Formula  Symmetry  System  Functional  Remark  Result
smithsonite (ZnCO3)  R-3c  +1.5% uniaxial strain along [1-100]  DFT-LDA  -  ΔE vs. the undeformed cell 1.256 meV per atom; σ_uniaxial (tensile > 0) 2.988 GPa
B2 ZrRu  Pm-3m  at 4 GPa  GGA-PBEsol  doubtful  Fermi velocity averaged over the Fermi surface 6.539 10⁵ m/s